DFT results

Ba$_4$GaO [Pmn2$_1$, No. 31], V$_{\mathrm{O}}^{0}$ center, 24-atom simulation cell / r2SCAN meta-GGA / density of states within about 0.4 eV of the Fermi level: 0.905 states/eV per atom
MnAl$_2$Si [P6$_3$/mmc, No. 194], Zn$_{\mathrm{Al}}$ center, 1 out of 16 / HISS / density of states within about 0.4 eV of the Fermi level: 0.304 states/eV per atom
CaMg$_4$Ir [Pmma, No. 51] / mBEEF / density of states within about 0.4 eV of the Fermi level: 0.481 states/eV per atom
L10 CoPt [P4/mmm, No. 123], Rh$_{\mathrm{Pt}}$ center, 1 out of 16 / DFT (PBEsol) / density of states within about 0.4 eV of the Fermi level: 1.183 states/eV per atom / spin polarisation near the Fermi level: -50.39 % / net spin moment of the cell: 36.06 μB / largest spin moment on one atom: 1.878 μB
SrMgAu2Ga2 [P-3m1], In substituting for Mg, 1 in 9 / r2SCAN meta-GGA / density of states within about 0.4 eV of the Fermi level: 0.361 states/eV per atom
BaPd2Al [R-3m] / HSE06 hybrid DFT / density of states within about 0.4 eV of the Fermi level: 0.398 states/eV per atom
La$_2$RhNiB$_2$N$_2$ [P$\bar{4}$m2, No. 115] / HISS / density of states within about 0.4 eV of the Fermi level: 0.208 states/eV per atom / shear modulus (Hill average): 87.50 GPa / Young's modulus (Hill average): 225.0 GPa / elastic constant C11: 269.1 GPa / elastic constant C12: 113.7 GPa / elastic constant C13: 125.7 GPa
SrMgLaIn [F-43m], neutral Mg-on-La antisite, 32-atom cell / DFT (PBEsol) / density of states within about 0.4 eV of the Fermi level: 0.721 states/eV per atom
6R-TaSe$_2$, As$_{\mathrm{Ta}}$ center (site 2 of 2), 1 out of 8 / LDA+U / density of states within about 0.4 eV of the Fermi level: 0.405 states/eV per atom
Nb$_2$PtGa$_3$ [P6$_3$/mmc, No. 194], V$_{\mathrm{Pt}}^{0}$ center, 36-atom simulation cell / LDA (VWN) / density of states within about 0.4 eV of the Fermi level: 0.427 states/eV per atom
β-Ti$_3$Au, Cr$_{\mathrm{Au}}$ center, 1 out of 8 / r2SCAN meta-GGA / density of states within about 0.4 eV of the Fermi level: 1.156 states/eV per atom
UNi$_4$Zn [F$\bar{4}$3m, No. 216], Li$_{\mathrm{Zn}}$ center, 1 out of 4 / DFT (PBEsol) / density of states within about 0.4 eV of the Fermi level: 1.336 states/eV per atom
ZrCuGa [Imm2, No. 44] / DFT (PBEsol) / density of states within about 0.4 eV of the Fermi level: 0.641 states/eV per atom
Ti$_2$PdSi$_2$ [P4/mbm, No. 127], V$_{\mathrm{Pd}}^{0}$ center, 30-atom simulation cell / OFR2 / density of states within about 0.4 eV of the Fermi level: 0.643 states/eV per atom
Fe3Al [Fm-3m], Pt substituting for Al, 1 in 8 / DFT (PBEsol) / density of states within about 0.4 eV of the Fermi level: 0.998 states/eV per atom / spin polarisation near the Fermi level: -24.61 % / net spin moment of the cell: 48.64 μB / largest spin moment on one atom: 2.411 μB
Hf$_5$TiMo$_2$N$_8$ [P2/m, No. 10] / r2SCAN meta-GGA / density of states within about 0.4 eV of the Fermi level: 0.415 states/eV per atom
HfZrCN [P3m1, No. 156], P$_{\mathrm{C}}$ center (site 1 of 3), P doping level: 8.33% / r2SCAN+SOC / density of states within about 0.4 eV of the Fermi level: 0.247 states/eV per atom
Nb-Mn-Rh compound NbMnRh₆ [P4/mmm, tetragonal] / SOGGA / density of states within about 0.4 eV of the Fermi level: 0.982 states/eV per atom / spin polarisation near the Fermi level: 22.00 % / largest spin moment on one atom: 3.282 μB
ScFe4P2 [P42/mnm] / r2SCAN meta-GGA / density of states within about 0.4 eV of the Fermi level: 0.727 states/eV per atom / spin polarisation near the Fermi level: -16.90 % / largest spin moment on one atom: 1.912 μB
Zr$_2$Ta$_2$WC$_5$ [C2/m, No. 12] / r2SCAN meta-GGA / density of states within about 0.4 eV of the Fermi level: 0.315 states/eV per atom
ZrTi$_3$V$_2$Si$_6$ [Pm, No. 6], N$_{\mathrm{i}}^{0}$ center, 24-atom simulation cell / SCAN+rVV10 / density of states within about 0.4 eV of the Fermi level: 0.578 states/eV per atom
Zr$_6$Ti$_{12}$O [R$\bar{3}$m, No. 166] / HSE06 hybrid DFT / density of states within about 0.4 eV of the Fermi level: 0.695 states/eV per atom
orthorhombic Mo$_2$C, Si$_{\mathrm{C}}$ center, Si doping level: 25% / DFT-LDA / density of states within about 0.4 eV of the Fermi level: 0.646 states/eV per atom
Ba3Ag2 [R-3], Li substituting for Ag, 1 in 12 / HSE06 hybrid DFT / density of states within about 0.4 eV of the Fermi level: 0.869 states/eV per atom